Calculated properties

| Formula | Space group | Method | Energy of formation [eV/atom] |
|---|---|---|---|
| Na4NiMn3S8 | R-3m | DFT (r2SCAN) | -1.0 |
| Mg1 N1 Y3 | Pm-3m | DFT (r2SCAN) | -0.8 |
| Pt1 Rh2 Ru2 | P-3m1 | DFT (r2SCAN) | 0.0 |
| La2NiN2 | I4/mmm | DFT (r2SCAN) | -1.3 |
| Sc5IrPd2 | I4/mcm | DFT (r2SCAN) | -0.7 |
| Mg5 Mo4 O30 Sr10 W1 | P-1 | DFT (r2SCAN) | -2.9 |
| Cs3 S4 U1 | Cmmm | r²SCAN+rVV10 | -1.6 |
| Ga1 P4 Sr4 | P42/nmc | r²SCAN+rVV10 | -1.1 |
| Bi12 La1 Pt4 | Im-3 | r²SCAN+rVV10 | -0.3 |
| Ga2 Pt2 Sr1 | I4/mmm | DFT (r2SCAN) | -0.9 |
| Ba1 Br5 Mn1 | C2/c | r²SCAN+U+rVV10 | -1.6 |
| Rh1 Sb1 Te1 | P213 | DFT (r2SCAN) | -0.6 |
| Hf2 Sc1 Zr1 | Imm2 | DFT (r2SCAN) | 0.0 |
| Al2 Mn1 Nb6 | P-62m | DFT (r2SCAN) | -0.1 |
| Br4 Ca1 Cs1 K1 | I4mm | r²SCAN+rVV10 | -2.1 |
| Ni1 O16 P4 V3 | Pm | r²SCAN+U | -2.4 |